monoclinic hafnium(IV) oxide in P2$_{1}$/c, $\mathrm{Va_{Hf}}$–$\mathrm{Va_{O}}$ complex, charge -3, spin 1/2, on the O site with 3 Hf at a mean 2.08 Å, about C1 symmetry, nucleus: O with 4 Hf at 2.10 to 2.27 Å, 2.1 Å from the atom with the most spin | r²SCAN on HSE06 geometries (remark: the sign means little, as η is near 1) | quadrupole coupling eQVzz/h of ¹⁷O -0.86 MHz
α-quartz silicon(IV) oxide in P3$_{2}$21, $\mathrm{Va_{O}}$ center, charge +1, spin 1/2, about C1 symmetry, nucleus: O with 2 Si at 1.61 to 1.62 Å, 1.62 Å from the atom with the most spin, the 3rd highest in isotropic coupling's size of 3 such | r²SCAN on HSE06 geometries (remark: this charge is never the stable one) | quadrupole coupling eQVzz/h of ¹⁷O -4.91 MHz | net spin on the atom (in its Voronoi cell) 0.076 electrons
corundum (aluminum(III) oxide), $\mathrm{Va_{O}}$ center, charge +1, spin 1/2, about C2 symmetry, nucleus: O with 4 Al at 1.83 to 2.02 Å, 3.48 Å from the atom with the most spin, mean of 2 alike | r²SCAN on HSE06 geometries | quadrupole coupling eQVzz/h of ¹⁷O 2.16 MHz | net spin on the atom (in its Voronoi cell) 0.024 electrons